Computed values

Task: estimate the r²SCAN+rVV10 result for the reaction Mo(C6H6)2 → C12H11Mo* + H* (by C-H scission) at a full inhibitor layer of aniline (bound by aniline → C6H6N* + ½ H2; 2.6 per nm²) on clean (110) facet of Mo (lateral cell area: 1.54 nm²) (remark: not checked against measurements; a structure isn't fully relaxed; an unconfirmed saddle; the inhibitors move aside, over an unknown barrier).
Answer: transition-state energy referenced to the reactants at infinite separation 1.47 eV and shift of the transition-state energy by the inhibitor, inhibited less uninhibited surface, each at its best site 4.82 eV

Task: estimate the rev-vdW-DF2//r²SCAN+rVV10 result for the reaction Ru(tmm)(CO)3 → C7H5O3Ru* + H* (by C-H scission; Ru(tmm)(CO)3 = tricarbonyl(trimethylenemethane)ruthenium) at a full inhibitor layer of acetylacetone (enol) (bound by Hacac → C5H7O2* + ½ H2; 2.7 per nm²) on clean (110) facet of W (lateral cell area: 1.48 nm²) (remark: not checked against measurements; the top may be a constrained point on the way into the layer).
Answer: transition-state energy referenced to the reactants at infinite separation 2.43 eV and shift of the transition-state energy by the inhibitor, inhibited less uninhibited surface, each at its best site 7.43 eV

Task: estimate the r²SCAN+rVV10 result for the reaction [C2H5O]* + MoCl5 → Cl* + [C2H5O]MoCl4 at a full inhibitor layer of ethanol (bound by EtOH + OH* → C2H5O* + H2O; 5.9 per nm²) on non-crystalline HfO2 with 6.7 surface OH groups per square nanometer (lateral cell area: 1.19 nm²) (remark: not checked against measurements; an unconfirmed saddle; one patch of a glass that a learned potential made).
Answer: transition-state energy referenced to the reactants at infinite separation 0.37 eV and activation energy Ea referenced to the adsorbed state 1.06 eV

Task: estimate the optB88-vdW//r²SCAN+rVV10 result for the reaction [C2H3O2]* + MoOF4 → F* + [C2H3O2]MoOF3* at a full inhibitor layer of acetic acid (bound by AcOH + OH* → C2H3O2* + H2O; 5.4 per nm²), less one molecule per cell, on non-crystalline Al2O3 with 7.2 surface OH groups per square nanometer (lateral cell area: 1.11 nm²) (remark: not checked against measurements; an unconfirmed saddle; one patch of a glass that a learned potential made; the reference layer relaxed to a lower form; the slab has a lower form).
Answer: transition-state energy referenced to the reactants at infinite separation -0.32 eV and activation energy Ea referenced to the adsorbed state 0.72 eV

Q: What does rev-vdW-DF2//r²SCAN+rVV10 give for the reaction [C2H3O2]* + MoCl5 → Cl* + [C2H3O2]MoCl4* at a full inhibitor layer of acetic acid (bound by AcOH → C2H3O2* + ½ H2; 6.7 per nm²), less one molecule per cell, on bare Cu(111) (1.48 nm² cell) (remark: not checked against measurements; from a constrained structure, not a true saddle; the top may be a constrained point on the way into the layer)?
A: The transition-state energy referenced to the reactants at infinite separation is -0.50 eV.

Task: estimate the optB88-vdW//r²SCAN+rVV10 result for the reaction Ru(tmm)(CO)3 → Ru(tmm)(CO)2* + CO (Ru(tmm)(CO)3 = tricarbonyl(trimethylenemethane)ruthenium) at a full inhibitor layer of (dimethylamino)trimethylsilane (bound by SiMe3(NMe2) + H* → SiC3H9* + C2H7N; 2.8 per nm²) on non-crystalline SiO2 with 4.1 surface OH groups per square nanometer (lateral cell area: 1.45 nm²) (remark: not checked against measurements; from a constrained structure, not a true saddle; one patch of a glass that a learned potential made; the slab has a lower form).
Answer: transition-state energy referenced to the reactants at infinite separation 2.64 eV, activation energy Ea referenced to the adsorbed state 3.36 eV and shift of the transition-state energy by the inhibitor, inhibited less uninhibited surface, each at its best site 1.93 eV

Task: estimate the r²SCAN+rVV10 result for the reaction In-O + H2O → In-OH + H-O of one molecule with one In-O bond in InGaZnO4 (amorphous) (at one 2.27 Å bond picked as typical, with the attacked In bonded to 6 O, and the leaving O to 2 Ga, 1 Zn and 1 In at angles of 95°, 96° and 96° to the bond) (remark: barely checked against measurements; a learned potential made the glass; other bonds change too; probably about 0.2 eV too low, to judge by coupled cluster on molecules; the search is unsure in glasses with a metal; the attacked bond doesn't fully break; a higher saddle may lie on the way).
Answer: barrier height ΔE‡ relative to the infinitely separated molecule and glass 1.16 eV

Q: What does optB88-vdW//r²SCAN+rVV10 give for the reaction [C6H6N]* + WCl5 → Cl* + [C6H6N]WCl4 at a full inhibitor layer of aniline (bound by aniline → C6H6N* + ½ H2; 4.5 per nm²) on pristine TiN(100) (lateral cell area: 1.78 nm²) (remark: not checked against measurements; an inhibitor lifts off the surface, over an unknown barrier; from a constrained structure, not a true saddle)?
A: The transition-state energy referenced to the reactants at infinite separation is -1.49 eV.

Q: What does r²SCAN+rVV10 give for the reaction Si-H + H2O → Si-OH + H2 of one molecule with one Si-H bond in hydrogenated amorphous silicon carbide (SiC:H) with 42% H (modelled as Si40C44H60) (lowest found in a search over such bonds) (remark: barely checked against measurements; the glass is a bond-switching model; probably about 0.2 eV too low, to judge by coupled cluster on molecules)?
A: The barrier height ΔE‡ relative to the infinitely separated molecule and glass is 1.15 eV.

Task: estimate the HSE06-D3(BJ)//r²SCAN+rVV10 result for the reaction N-H* + Hf(NEtMe)4 → N-Hf(NEtMe)3* + HNEtMe (Hf(NEtMe)4 = tetrakis(ethylmethylamido)hafnium) at a full inhibitor layer of acetic acid (bound by AcOH + NH2* → C2H3O2* + NH3; 4.3 per nm²), less one molecule per cell, on a-Si3N4 surface bearing 4.3 NH2 groups and 4.3 NH groups per nm² (lateral cell area: 1.16 nm²) (remark: not checked against measurements; its edge-sharing tetrahedra may be unusually reactive; one patch of a glass that a learned potential made; the slab has a lower form).
Answer: transition-state energy referenced to the reactants at infinite separation 0.23 eV, shift of the transition-state energy by the inhibitor, inhibited less uninhibited surface, each at its best site 1.13 eV, reaction energy before product desorption, relative to the separated reactants 0.10 eV and reaction energy between isolated reactants and isolated products 0.06 eV

Q: What does rev-vdW-DF2//r²SCAN+rVV10 give for the reaction Ru(tmm)(CO)3 → Ru(tmm)(CO)2* + CO (Ru(tmm)(CO)3 = tricarbonyl(trimethylenemethane)ruthenium) at a full inhibitor layer of (dimethylamino)trimethylsilane (bound by SiMe3(NMe2) + H* → SiC3H9* + C2H7N; 3.0 per nm²), less one molecule per cell, on monoclinic ZrO2(-111), hydroxylated (4.5 bridging OH per nm²) (lateral cell area: 1.33 nm²) (remark: not checked against measurements; an unconfirmed saddle)?
A: The transition-state energy referenced to the reactants at infinite separation is 1.30 eV, the activation energy Ea referenced to the adsorbed state is 1.97 eV and the shift of the transition-state energy by the inhibitor, inhibited less uninhibited surface, each at its best site is 0.37 eV.

Q: What does r²SCAN on r²SCAN+rVV10 geometries give for the reaction Si-C + HCl → Si-Cl + H-C of one molecule with one Si-C bond in amorphous hydrogenated silicon carbonitride (a-SiCN:H) containing 39 at.% hydrogen (Si36N22C28H54 model) (at one 1.89 Å bond picked for a low transition state and for a low product, with the attacked Si bonded to 1 H, 1 N and 2 C, and the leaving C to 1 H and 3 Si at angles of 90°, 110° and 146° to the bond) (remark: barely checked against measurements; the glass is a bond-switching model; probably about 0.2 eV too low, to judge by coupled cluster on molecules; the highest of 2 saddles)?
A: The barrier height ΔE‡ relative to the infinitely separated molecule and glass is 0.60 eV and the reaction barrier measured from the molecule's most stable state beside the bond is 0.82 eV.

Task: estimate the optB88-vdW//r²SCAN+rVV10 result for the reaction [C2F3O2]* + Ru(EtCp)2 → EtCp* + [C2F3O2]Ru(EtCp)* (Ru(EtCp)2 = bis(ethylcyclopentadienyl)ruthenium) at a full inhibitor layer of CF3COOH (bound by CF3COOH → C2O2F3* + ½ H2; 6.3 per nm²) on clean (0001) facet of Ru (lateral cell area: 1.57 nm²) (remark: not checked against measurements; a structure isn't fully relaxed; a surface atom is drawn up, over an unknown barrier; from a constrained structure, not a true saddle; its electronic state is in doubt).
Answer: transition-state energy referenced to the reactants at infinite separation 8.50 eV and activation energy Ea referenced to the adsorbed state 9.58 eV

Task: estimate the HSE06-D3(BJ)//r²SCAN+rVV10 result for the reaction O-H* + Ru(EtCp)2 → O-Ru(EtCp)* + EtCpH (Ru(EtCp)2 = bis(ethylcyclopentadienyl)ruthenium) at a full inhibitor layer of trimethoxy(propyl)silane (bound by Si(nPr)(OMe)3 + H* → SiC5H13O2* + CH4O; 1.6 per nm²), less one molecule per cell, on non-crystalline Ta2O5 with 4.7 surface OH groups per square nanometer (lateral cell area: 1.27 nm²) (remark: not checked against measurements; from a constrained structure, not a true saddle; one patch of a glass that a learned potential made; the slab has a lower form).
Answer: transition-state energy referenced to the reactants at infinite separation -0.17 eV, activation energy Ea referenced to the adsorbed state 1.11 eV and shift of the transition-state energy by the inhibitor, inhibited less uninhibited surface, each at its best site -0.27 eV

Q: What does rev-vdW-DF2 on r²SCAN+rVV10 geometries give for the reaction Si-H + HF → Si-F + H2 of one molecule with one Si-H bond in hydrogenated silicon-rich silicon nitride (SRN, a-SiN:H, H atomic fraction 13%) represented by Si52N56H16 (single representative site, d(Si–H) = 1.48 Å, attacked Si coordination: 1 H + 3 N, leaving H coordination: 1 Si) (remark: barely checked against measurements; the glass is a bond-switching model; probably about 0.2 eV too low, to judge by coupled cluster on molecules)?
A: The barrier height ΔE‡ relative to the infinitely separated molecule and glass is 1.18 eV and the reaction barrier measured from the molecule's most stable state beside the bond is 1.59 eV.